Simulation summary

| Formula | Case | Method | Remark | E_B(F 1s) (adsorbate-free surface E_vac = 0, calibrated to one experimental line) [eV] |
|---|---|---|---|---|
| fluorinated monoclinic HfO2(-111) surface (18.3 F/nm²) | surface F atom (bonded to Hf; 0.5 Å below the adsorbate-free surface's top heavy atom) beside intact adsorbed H2O, coverage 0.76 per nm² | r2SCAN ΔSCF on r2SCAN+rVV10 geometries | its lab check passed, but had no case like this; the surface is metastable, as it has a lower form; a bond of the surface opens | 691.20 |